Computed values

Crystal & Space group & Method & Volume per atom [Å3/atom] \\
\hline
ordered Hg$_{0.75}$Cd$_{0.25}$Se & I-42m & r2SCAN+rVV10 & 28.9 \\